1. AlH₂(CH₂CHCH₂) on Al/Rh-terminated RhAl(110): rev-vdW-DF2 (remark: this method missed its lab check on binding energies) harmonic-oscillator adsorption free energy at 10 Pa, 200 °C -1.99 eV, harmonic-oscillator adsorption free energy at 10 Pa, 300 °C -1.74 eV, harmonic-oscillator adsorption free energy at 10 Pa, 400 °C -1.49 eV
2. H₂ + holey h-BN system (one molecule on a free-standing single layer, six atoms of one ring removed, 6 rim atoms bearing one H apiece), in its physisorption well: r2SCAN+rVV10 out-of-plane distance of the mass center from the middle plane of the sheet 2.40 angstrom, centre-of-mass distance from the centre of the defect measured parallel to the sheet 0.72 angstrom, acute angle between the molecule's axis and the sheet's normal 72 degrees, sum of the net atomic Bader charges in the molecule 0.00 e, shortest distance from the molecule's H to the sheet's H 2.62 Å, shortest contact distance d_min from H in the molecule to N in the sheet 3.12 angstrom
3. bare W(110), reaction Mo(MeCp)(CO)2(NO) → O* + C8H7MoNO2* (Mo(MeCp)(CO)2(NO) = dicarbonyl(methylcyclopentadienyl)(nitrosyl)molybdenum) at a full inhibitor layer of bis(dimethylamino)dimethylsilane (bound by SiMe2(NMe2)2 → SiC4H12N* + C2H6N*; 1.3 per nm²), 1.48 nm² cell, gas at 10 Pa: transition-state theory on optB88-vdW//r2SCAN+rVV10 (remark: not checked against measurements; an unconfirmed saddle; the inhibitors move aside, over an unknown barrier; with estimated vibrations) log10 of the reactive sticking coefficient at 250 °C -3.1
4. an isolated pair of neutral In and Bi atoms, lowest electronic state found, spin-unrestricted: scalar-relativistic ωB97M-V (remark: unlike r2SCAN's) net unpaired electron count at an internuclear distance of 0.45 Å 2, net unpaired electron count at an internuclear distance of 0.5 Å 2
5. polar orthorhombic (Pca21) Hf0.5Zr0.5O2 with Y on 6.25% of the cation sites, Ti on 3.12% of the cation sites and compensating vacancies on 1.56% of the O sites, stress-free, one quasi-random Zr15Hf14Y2TiO63 cell, uniform polarization reversal through the tetragonal structure: HSE06 on r2SCAN+rVV10 geometries (remark: not checked against measurements) ΔE_sw (switching barrier) 34.3 meV per formula unit
6. the reaction CF3C(O)O* → CF2C(O)O* + F* on Cu(111): r2SCAN+rVV10//rev-vdW-DF2 (remark: not checked against measurements) reaction energy relative to isolated adsorbed species, without coadsorbate interactions 0.48 eV
7. Hf₀.₅Zr₀.₅O₂:Mn (3.12 cat%) in the monoclinic P21/c phase with compensating V_O on 1.56% of sites, stress-free, one quasi-random Zr16Hf15MnO63 cell: r2SCAN+rVV10 mean BEC of Mn 2.42 e, mean BEC of Hf 5.16 e, mean BEC of Zr 5.24 e, mean BEC of O -2.60 e
8. gaseous CF3COF, name: trifluoroacetyl fluoride: binary-encounter-Bethe (BEB) theory on Hartree-Fock orbitals with an ωB97M-V threshold (remark: not checked against measurements) Maxwellian electron-impact ionization rate coefficient at T_e = 2 eV 1.5e-17 m³/s, Maxwellian electron-impact ionization rate coefficient at T_e = 3 eV 2.2e-16 m³/s, Maxwellian electron-impact ionization rate coefficient at T_e = 5 eV 2.7e-15 m³/s, Maxwellian electron-impact ionization rate coefficient at T_e = 10 eV 2.5e-14 m³/s
9. gaseous GeH(NMe2), name: (dimethylamido)hydridogermanium: r2SCAN-D4//ωB97X-D3(BJ) (remark: not checked against measurements) vertical IP 8.51 eV, adiabatic ionisation potential (AIP) 8.18 eV, AEA 0.40 eV, anion vertical electron detachment energy (VEDE) 0.64 eV
10. gas-phase reaction cyclo[C(CH2CH3)(SiI3)CHCHCHCH] → EtCp + SiI3: r2SCAN-D4//PBE0-D3(BJ) (remark: not checked against measurements) enthalpy of reaction at 298 K 227.8 kJ mol⁻¹
11. SiClN(C(CH₃)(NCH(CH₃)₂))(CH(CH₃)₂)* on Co/Si-terminated CoSi(100): rev-vdW-DF2 (remark: this method missed its lab check) formation energy with respect to gaseous CH₄, NH₃, SiH₄, HCl and H₂ 3.49 eV
12. the reaction cyclo[C(CHCH)CH(O)CHCHCHCH]* + O* → cyclo[C(CHC)CH(O)CHCHCHCH]* + OH* on Ru(10-15): harmonic transition-state theory on rev-vdW-DF2 (remark: this method missed its lab check on barriers) log10 of the forward rate coefficient in s⁻¹ per surface site at 200 °C, for unit coverages of the reactants -1.2, log10 of the forward rate coefficient in s⁻¹ per surface site at 300 °C, for unit coverages of the reactants 1.3, log10 of the forward rate coefficient in s⁻¹ per surface site at 400 °C, for unit coverages of the reactants 3.0, log10 of the reverse rate constant in s⁻¹ at 300 °C, per site at unit coverages -2.1
13. bare (0001)-oriented cobalt surface, Si atom (in Cl2Si; bonded to 2 Cl, and to 2 Co of the surface) of reacted SiCl4 (split into Cl2Si (on Co) and 2 × Cl (on Co)), coverage 1.19 per nm²: PBEsol ΔSCF on r2SCAN+rVV10 geometries (remark: not checked against measurements; other products may be lower) XPS chemical shift of Si 2p3/2 vs. Si bonded to 4 Cl in SiCl₄(g) (adsorbate-free surface work function added) -4.34 eV
14. the gas-phase dissociative ionization e⁻ + Ga(allyl)Me → GaMe⁺ + allyl + 2 e⁻: B2GP-PLYP-D3(BJ)//ωB97X-D3(BJ) (remark: not checked against measurements) thermochemical threshold E_th(0 K) 8.60 eV
15. CuBaSb (space group P6₃/mmc), r2SCAN structure: r2SCAN + SOC (remark: without dispersion, so weakly bound layers or chains may lie too far apart; its Fermi surface is small, so slight doping could change this greatly; it has a gap, or nearly one, in some functional, so may be no metal) average Fermi velocity 3.43 ×10⁵ m/s
16. reaction Mo(N(CH3)2)4* → Mo(CH3NCH2)(N(CH3)2)3* + H* on Mo(111): r2SCAN+rVV10//rev-vdW-DF2 (remark: the same calculation in rev-vdW-DF2 missed its lab check) E_a from the adsorbed reactant 0.33 eV, transition-state energy relative to the gas-phase reactant -3.67 eV
17. quartz (SiO₂) (space group P3₂21), C-for-Si substitution neighboring a Cu interstitial defect, charge +1, C2 symmetry, atom: the defect's C, with 4 O as neighbours: r2SCAN meta-GGA (remark: the structure may be metastable in r2SCAN) Einstein wavenumber ν̃_E in the stiffest direction with the remaining atoms held fixed 1033 1/cm, second-highest vibrational wavenumber from the single-atom partial Hessian (all other atoms frozen) 931 1/cm, ν̃_E (softest axis, all other atoms fixed) 836 1/cm
18. dissociative ionization of gas-phase CH₂Cl₂ by electron impact to give CH₂Cl⁺ + Cl + 2e⁻: r2SCAN-D4//ωB97X-D3(BJ) thermochemical threshold E_th(0 K) 12.12 eV
19. low-density amorphous InGaZnO₄ (5.24 g/cm³), Ga atom (bonded to 4 O; 3.62 Å from the defect) at interstitial H (charge -1; as H on metal; nearest metals Ga at 1.5 Å, Zn at 2.7 Å, Ga at 2.8 Å, Ga at 3.0 Å and In at 3.0 Å): r2SCAN meta-GGA (remark: not checked against measurements; a learned potential made the glass; usually not the lowest form at this charge; without the cell's charged background, about 0.2 eV higher per unit of positive charge; with the core hole its sign may differ) initial-state gallium 1s core-electron binding energy minus its mean value in the film without defects 0.30 eV, initial-state Ga 1s core-level shift (CLS) from the same atom's binding energy in the pristine structure 0.14 eV
20. Al substituting for Ni at the Σ5 (310)[001] symmetric tilt grain boundary in NiAl with the CsCl structure, substituting for Ni 2.0 Å from the boundary plane, one antisite atom per 0.78 nm²: r2SCAN meta-GGA (remark: not checked against measurements) bulk-to-segregation-site energy difference for the solute, substitutional in bulk NiAl as reference (negative = exothermic segregation) -0.27 eV
21. AlN (space group P6₃mc), (101̄0) cleavage with H occupying interstitial sites on the fracture plane, wurtzite structure, 1.62 H per nm² or 1 per 4 primitive cells of the plane, neutral cell, cut between atomic planes 1.79 Å apart, with Al and N outermost on both sides: r2SCAN meta-GGA (remark: not checked against measurements; may depend on the slab's thickness) change in relaxed work of separation per H atom (bulk-to-surface segregation energy, negative if embrittling) -3.10 eV, relative change in relaxed work of separation with respect to the pure crystal -16.6 %, relaxed W_sep (total for the two surfaces) 4.04 J m⁻²
22. TaSi₂ (space group P6₂22), Mo-for-Si substitution, rich limits set by the pure elements or spontaneous vacancies, ignoring other compounds: PBEsol on r2SCAN geometries (remark: not checked against measurements) solution energy of Mo under Ta-rich conditions, relative to bulk Mo 1.59 eV, solution energy of Mo under Si-rich conditions, relative to bulk Mo 2.46 eV
23. aqueous equilibrium [Al(H2O)6]³⁺ + C2H4O7P2⁴⁻ ⇌ [Al(C2H5O7P2)(OH)(H2O)3]⁻ + 2 H2O, ligand, in any protonation state: 1-hydroxyethane-1,1-diphosphonate: LC-ωPBE-D3(BJ)/SMD//B3LYP-D4 with no outer waters (remark: the same calculation in ωB97M-V/SMD missed its lab check; the method's mean absolute error on like measurements is 8.8 log units) base-10 logarithm of the binding constant K at 25 °C 50.7
24. H₂O(a) → OH(a) + H(a) on the Pt(111) facet: rev-vdW-DF2 (remark: this method missed its lab check) E_a from the adsorbed reactant 0.89 eV, transition-state energy relative to the gas-phase reactant 0.49 eV
25. polar orthorhombic ZrO₂ (space group Pca2_1) with 6.25% of the cations replaced by Sc and 6.25% by Nb, stress-free, one quasi-random Zr28Sc2Nb2O64 cell: HSE06 on r2SCAN+rVV10 geometries (remark: not checked against measurements) computed VBM–CBM gap (counting any defect levels) 4.70 eV
26. ferroelectric Pca2_1 Hf₀.₅Zr₀.₅O₂(001) film sandwiched between Ti-terminated TiC(111) electrodes under short-circuit conditions, 8 cation planes thick, ordered alloy, rock-salt TiC strained to fit the film, abrupt single-domain model, polarization counted from cubic fluorite, planes counted from the interface that the polarization points away from: r2SCAN+rVV10 (remark: not checked against measurements; the film became distorted at an interface) LDOS at E_F (cation plane 1) 0.17 per eV per cation, LDOS at E_F (cation plane 2) 0.013 per eV per cation, LDOS at E_F (cation plane 3) 0.0017 per eV per cation, LDOS at E_F (cation plane 4) 0.00064 per eV per cation, LDOS at E_F (cation plane 5) 0.0028 per eV per cation, LDOS at E_F (cation plane 6) 0.030 per eV per cation
27. polar Pca2₁ phase of Hf₀.₅Zr₀.₅O₂ with 6.25 cat.% Lu and compensating vacancies on 1.56% of O sites, (111) film at 0% biaxial strain, one quasi-random Hf15Zr15Lu2O63 cell: DFT (PBEsol) (remark: not checked against measurements) mean static relative permittivity at constant strain 23.9, clamped out-of-plane dielectric constant of the film (static) 23.6, mean optical dielectric constant 5.25, static dielectric constant for E ∥ a (long axis), clamped cell 20.9, static relative permittivity ε_r along the b axis at constant strain 25.8, static dielectric tensor component ε_33 at fixed strain, with 3 along the polar axis c 25.0
28. isolated neutral Zn–Kr atom pair, lowest electronic state found, relative to the separate atoms: scalar-relativistic MP2 (remark: not checked against measurements) interaction energy ΔE_int at 0.35 Å 4743.2 eV, interaction energy ΔE_int at 0.4 Å 3301.1 eV, interaction energy ΔE_int at 0.45 Å 2374.4 eV, interaction energy ΔE_int at 0.5 Å 1730.9 eV, interaction energy ΔE_int at 0.6 Å 980.3 eV, interaction energy ΔE_int at 0.7 Å 558.6 eV
29. otherwise H-covered Si(110), band of the twist of SiH2 bonded to Cl and Si (one mode per cell) at the reacting site before the step SiH2Cl* → SiH* + HCl(g) (at two bonded surface atoms (Si-SiH2Cl and Si-H)), 1.3 nm² cell: DFT (PBEsol) harmonic frequency 656 1/cm
30. the reaction HCl* → Cl* + H* on Si/Ti-terminated C54-TiSi2(131) (axes a < b < c): optB88-vdW//rev-vdW-DF2 (remark: the same calculation in rev-vdW-DF2 missed its lab check; probably too high; no saddle, as the path falls straight to the products; a reactant or product has no intact minimum) E_max(proposed path) − E(gas-phase reactant) -0.72 eV
31. gas-phase dissociation SiMeF2⁻ → SiMeF + F⁻: ωB97M-V//ωB97X-D3(BJ) (remark: not checked against measurements) dissociation energy D_0 3.39 eV
32. α-PbO2-type TiO2 with 2 Sc for Ti and 2 F for O in 8 formula units, lowest arrangement found, stress-free, space group P-1: HSE06 on r2SCAN+rVV10 geometries (remark: not checked against measurements; the α-PbO2-type cell's phonons weren't tested) computed VBM–CBM gap 4.53 eV